DFT results

theta-Al₂O₃, H–H defect pair (Hᵢ–Hᵢ), charge +1, spin 1/2, about C1 symmetry, nucleus: O with 3 Al at 1.74 to 1.83 Å, 2.46 Å from the atom with the most spin | r²SCAN on HSE06 geometries (remark: this charge is never the stable one; in a test radical the isotropic part was over 25% off the all-electron value) | ¹⁷O hyperfine coupling (Axx + Ayy + Azz)/3: -33.9 MHz | uniaxial hyperfine constant b of the oxygen-17 nucleus (A∥ = a + 2b): -7.36 MHz